HSE06 on r2SCAN geometries gives the nearest metal to an H on metal at an O vacancy holding two H (charge +2) in amorphous InGaZnO4 (cooled at 270 K/ps) (remark: such values missed their lab check; a learned potential made the glass; some sites include a lasting rearrangement of the glass) an absolute ⁷¹Ga C_Q (mean of 5 sites where that metal is Ga) of 18.6 MHz, a minimum magnitude of C_Q(⁷¹Ga) over 5 such Ga sites of 10.7 MHz, a maximum absolute ⁷¹Ga quadrupolar coupling constant C_Q among 5 sites where that atom is Ga of 28.7 MHz and a 1σ width of the distribution of ⁷¹Ga quadrupolar coupling magnitudes C_Q over 5 sites where that atom is gallium of 6.6 MHz.